DFT results

## (0001) SnO$_{2}$ surface in P3$_{2}$21, d$_{slab}$ = 10.4 Å
DFT-LDA results
electron affinity χ: 5.79 eV
experiment: SnO2 (rutile, P42/mnm): electron affinity = 4.5 eV (approximate, from conduction band minimum versus vacuum)